Simulation summary

compound & space group & theory & computed lowest direct bandgap [eV] & computed E$_g$^SOC [eV] \\
\hline
PbSb$_2$Te$_4$ & #166 & HSE & 0.62 & 0.10 \\